Calculated properties

At the PET-OMat-S (machine-learned potential) level, a (010) slab of GaAl₂As₃ (Imm2) (d_slab = 12.1 Å) shows a surface energy γ of 0.72 J/m².

According to DFT-PBE, a (100) slab of TiNbSi₂ (Immm) (d_slab = 3.6 Å) has a surface energy γ of 1.95 J/m².